According to DFT-PBE, Co2Cu (space group I4/mcm) (at 3 GPa) has a calculated energy band gap of 0.00 eV.